O vacancy near the amorphous HfO2/amorphous InGaZn4O7 interface (0.9 Å into the amorphous InGaZn4O7 from interface 2, total charge 0, reaction: the O vacancy + H2 → 2 H on its cations) was studied in DFT (r2SCAN) (remark: one path at one site in one model; not checked against measurements), where its reaction energy (final less initial state) equals -0.37 eV.

Within HSE06-D3(BJ)//r²SCAN+rVV10, tetrakis(dimethylamido)hafnium adsorbed on a full inhibitor layer of acetylacetone (enol) (bound by Hacac + OH* → C5H7O2* + H2O; 3.3 per nm²) on amorphous HfO2 with 6.7 OH per nm² (1.19 nm² cell) (remark: not checked against measurements; one patch of a glass that a learned potential made) is found to have a molecular adsorption energy (negative if bound) of -0.81 eV.

Within RPBE//rev-vdW-DF2, CN adsorbed on Si-terminated tetragonal WSi2(112) (remark: the same calculation in rev-vdW-DF2 missed its lab check) is found to have a formation energy (against CH4(g), NH3(g) and H2(g)) of 2.48 eV.

O vacancy in a-Ga2O3 (averaged over samples) was studied in hybrid DFT (HSE06) (remark: a learned potential made the glass; not checked against measurements; the RPA puts such levels lower in energy), where its transition level below conduction band (+2/0, between each charge's most stable site) equals 0.32 eV.

HfMo2 in P63/mmc, No. 194 (r2SCAN-optimized geometry) was studied in DFT (r2SCAN), where its product ρλ of resistivity and mean free path (constant mean free path, along a) equals 14.2 ×10⁻¹⁶ Ω m², its product ρλ of resistivity and mean free path (constant mean free path, along c) equals 16.9 ×10⁻¹⁶ Ω m² and its product ρλ of resistivity and mean free path (constant mean free path, from the conductivity's mean over directions) equals 15.0 ×10⁻¹⁶ Ω m².

Within PBEsol (partly with r²SCAN force constants) + T-matrix and Boltzmann transport, a substitutional P impurity at the As site in aluminum arsenide (uncharged defects at 1E20/cm3, 300 K, relaxation-time approx.) (remark: the same calculation in r2SCAN missed its lab check) is found to have a phonon frequency (below which 50% of the heat is carried) of 1.7 THz and a phonon mean free path (below which 50% of the heat is carried) of 420 nm.

A complex of a substitutional C impurity at the Si site and a substitutional C impurity at the Si site in beta-silicon nitride (charge +1, spin 1/2, about Cs symmetry, nucleus: C with 4 N at 1.46 to 1.53 Å, part of the defect, 1.46 Å from the atom with the most spin) was studied in PBEsol on HSE06 geometries, where its isotropic ¹³C hyperfine coupling a equals -22.9 MHz, its axial ¹³C hyperfine coupling b (A∥ = a + 2b) equals 1.72 MHz and its net spin on the atom (in its Voronoi cell) equals -0.004 electrons.

Within DFT (PBEsol), ZrO2 + 3.12 at.% Ca (cation basis), orthorhombic Pbca, antipolar, with 1.56% of O sites empty to balance the dopant charge (film constrained in plane to the (111) net of the polar phase, biaxially strained by +2%, own lowest-energy orientation, alloy modeled by one Zr31CaO63 SQS) (remark: not checked against measurements) is found to have an energy relative to the polar Pca21 film of 1.1 meV per formula unit.

Within r²SCAN+rVV10, a free-standing (111) film of 5 cation layers cut from monoclinic (P21/c) Hf0.5Zr0.5O2 (Hf and Zr in alternate planes, with 1 × (O added as a peroxide) on each face per 49 Å² cell) (remark: not checked against measurements) is found to have a surface stress along the cell's 7.29 Å edge (positive if tensile) of 2.21 N/m, a surface stress perpendicular to the cell's 7.29 Å edge (positive if tensile) of 3.77 N/m and a magnitude of the shear surface stress along the cell's 7.29 Å edge of 0.38 N/m.

Within PBE0-D3(BJ)//ωB97X-D3(BJ), RuF(OH)(g) dissociating to RuF(g) and OH(g) (remark: not checked against measurements) is found to have a bond dissociation energy at 0 K of 4.07 eV.

Lu-doped tetragonal (P42/nmc) ZrO2 with Lu on 6.25% of cation sites and compensating vacancies on 1.56% of O sites (film constrained in plane to the (001) net of the polar phase, biaxially strained by 0%, own lowest-energy orientation, alloy modeled by one Zr30Lu2O63 SQS) was studied in DFT (LDA) (remark: not checked against measurements), where its shortest edge of the pseudocubic cell equals 5.026 Å, its middle edge of the pseudocubic cell equals 5.029 Å and its longest edge of the pseudocubic cell equals 5.215 Å.

Within rev-vdW-DF2, the H-transfer step from adsorbed CH3CH(CH3)NC(CH3)NC(CH2)CH3 to the Cu(111) surface, CH3CH(CH3)NC(CH3)NC(CH2)CH3* → CH3CH(CH3)NC(CH3)NC(CH2)CH2* + H* (remark: not checked against measurements) is found to have a reaction energy (each species adsorbed separately) of 0.33 eV.

Within r²SCAN-D4//ωB97X-D3(BJ), the dissociative attachment process e + AsHBr2 → Br⁻ + AsHBr in the gas phase (remark: not checked against measurements) is found to have a thermochemical threshold energy at 0 K of -0.70 eV.

the NH2* + O* -> NH* + OH* step on the Si-terminated tetragonal MoSi2(112) slab was studied in harmonic transition-state theory on optB88-vdW//rev-vdW-DF2 (remark: the same calculation in rev-vdW-DF2 missed its lab check on barriers; a much lower path may exist), where its log10 of the forward rate constant in s⁻¹ (200 °C, per site at unit coverages) equals 0.8, its log10 of the forward rate constant in s⁻¹ (300 °C, per site at unit coverages) equals 2.7, its log10 of the forward rate constant in s⁻¹ (400 °C, per site at unit coverages) equals 4.1 and its log10 of the backward rate constant in s⁻¹ (300 °C, per site at unit coverages) equals 3.2.

the first intermediate in the aqueous cleavage of the Zr-O bond of Zr(OH)3-OSi(OH)3 (a cluster model of a silicate of Zr) by H3PO4 (3 further explicit waters, etchant at 1 mol/L, a path on which the metal first binds the new group; at this point: with the bond whole and a new group other than water on the metal) was studied in ωB97M-V/SMD//B3LYP-D4, where its Zr-O Wiberg bond order (bond to the leaving group) equals 0.87, its intrinsic atomic orbital charge on the central Zr equals 1.76 e and its intrinsic atomic orbital charge on the leaving O equals -0.91 e.

Within rev-vdW-DF2, dissociation of Cl from adsorbed SiCl3OC(CH3)(CHC(CH3)(O)), leaving SiCl2OC(CH3)(CHC(CH3)(O))* with Cl* also adsorbed, on the Ni/Si-terminated (111) facet of NiSi (remark: this method missed its lab check; a lower, chelated state may have been missed; the saddle is mainly another motion than the bond's breaking) is found to have an activation barrier from the adsorbed reactant of 0.91 eV.

Within optB88-vdW//rev-vdW-DF2, the Ti(CH3)Cl2* + AlH3Cl* ⟶ TiH(CH3)Cl2* + AlH2Cl* step at the Al-terminated γ-TiAl (110) slab (remark: the same calculation in rev-vdW-DF2 missed its lab check; a bond is so stretched that an adsorbate may be little more than its pieces; no saddle, as the path falls straight to the products) is found to have an energy of the proposed path's top above the separately adsorbed reactants of 0.11 eV.

Within DFT (r2SCAN), an O vacancy near the nitrided SiO2/4H-SiC interface (polar faces) (interface 1: nitrided SiO2/4H-SiC(0001), Si face, depth into amorphous SiO2: 3.9 Å, site coordination: 2 Si) (remark: one site in one model; not converged with the cell's size; the same calculation in HSE06 missed its lab check) is found to have an effective correlation energy U (charge +1) of -0.77 eV.

The band of the symmetric N-H stretch of weakly hydrogen-bonded NH2 bonded to Al and Mo (one mode per cell) at the reacting site after the step N-H* + MoO2Cl2 → N-MoO2Cl* + HCl on AlN(10-10) fully covered with Al–NH2 and N–H groups (one adsorbate per top-layer Al or N) (0.9 nm² supercell) was studied in DFT (PBEsol) (remark: the product may have lower forms), where its mean length of the stretching bonds equals 1.033 Å.

the second transition state in the aqueous cleavage of the Si-H bond of Si(AsH2)(SiH3)(OH)-H (a cluster model of silicon with arsenic) by water (3 further explicit waters, in pure water, associative path; at this point: Si-H breaks and H transfer) was studied in B3LYP-D4/C-PCM, where its Si-H distance (bond to the leaving group) equals 1.778 Å and its magnitude of the imaginary frequency equals 950 cm-1.

interstitial molecular O2 in amorphous In2O3 (site beside a cavity, triplet O2 when q = 0, no metal–O bond at either end) was studied in HSE06 (relaxed in HSE06) (remark: a learned potential made the glass; not checked against measurements, and a related check on crystals missed; one site in one model), where its effective correlation energy U equals 0.41 eV.

Within transition-state theory on PBE0-D3(BJ)//ωB97M-V, the gas-phase reaction BiH2Br → BiH + HBr (remark: not checked against measurements; the products need a change of spin) is found to have a log10 of the high-pressure rate constant in s⁻¹ (200 °C) of -0.8, a log10 of the high-pressure rate constant in s⁻¹ (300 °C) of 1.7 and a log10 of the high-pressure rate constant in s⁻¹ (400 °C) of 3.5.

Within CCSD(T)//ωB97X-D3(BJ), CoCl2(NH3)(g) dissociating to CoCl2(g) and NH3(g) (remark: not checked against measurements) is found to have a bond dissociation energy at 0 K of 1.13 eV.

Within rev-vdW-DF2//r²SCAN+rVV10, O2 adsorbed on the clean GaAs(110) surface (intact molecule, surface coverage 0.74 nm^-2) (remark: the same calculation in r2SCAN+rVV10 missed its lab check; a bond of the surface opens) is found to have an adsorption energy (negative if bound) of -1.11 eV.